* monoclinic O₁₁Pr₂Te₄ [C2/c]: DFT (r2SCAN) formation energy -1.95 eV per atom
* hexagonal Ga₁₂Pt₇Y₂ [P6̄]: DFT (r2SCAN) formation energy -0.78 eV per atom
* rhombohedral BrCuLaP [R3̄m]: r²SCAN+rVV10 formation energy -1.39 eV per atom
* hexagonal Ta₃Zr₄ [P6/mmm]: DFT (r2SCAN) formation energy 0.11 eV per atom
* rhombohedral InS₁₂V₉ [R3̄]: DFT (r2SCAN) formation energy -1.22 eV per atom
* TaRhPt2 [Amm2]: DFT (r2SCAN) formation energy -0.73 eV per atom
* cubic IrMgY₄ [F4̄3m]: DFT (r2SCAN) formation energy -0.45 eV per atom
* Zr2Ru [I4/mmm]: DFT (r2SCAN) formation energy -0.44 eV per atom
* hexagonal BFe₄Sc [P6/mmm]: DFT (r2SCAN) formation energy -0.18 eV per atom
* monoclinic potassium tetrachromate [Pc]: DFT (r2SCAN) formation energy -1.87 eV per atom
* hexagonal dysprosium hexacyanocobaltate [P6₃/mmc]: DFT (r2SCAN) formation energy -0.14 eV per atom
* orthorhombic Ba₃In₂O₉Os [Immm]: DFT (r2SCAN) formation energy -2.23 eV per atom
* monoclinic S₄SbTi [C2/m]: r²SCAN+rVV10 formation energy -0.84 eV per atom
* C20H11N3 [P-1]: r²SCAN+rVV10 formation energy 0.09 eV per atom
* ScHfTaO6 [P42nm]: DFT (r2SCAN) formation energy -3.56 eV per atom
* Sr12MgGa6 [Im-3]: DFT (r2SCAN) formation energy -0.27 eV per atom
* C18H15Cl3CoN2 [P-1]: r²SCAN+rVV10 formation energy -0.14 eV per atom
* Ni2PdCu9 [P4/mmm]: DFT (r2SCAN) formation energy -0.01 eV per atom
* hexagonal CdCeTl [P6₃/mmc]: DFT (r2SCAN) formation energy -0.40 eV per atom
* cubic Cl₆Fr₂NaU [Fm3̄m]: r²SCAN+U formation energy -2.26 eV per atom
* tetragonal Ba₂In₃Zn₅ [P4̄m2]: DFT (r2SCAN) formation energy -0.32 eV per atom
* monoclinic B₂CMn₂Y₂ [C2/m]: DFT (r2SCAN) formation energy -0.40 eV per atom
* C12H20F2GeN2O2 [C2/c]: r²SCAN+rVV10 formation energy -0.40 eV per atom
* Ti6FeZn5 [Immm]: DFT (r2SCAN) formation energy -0.21 eV per atom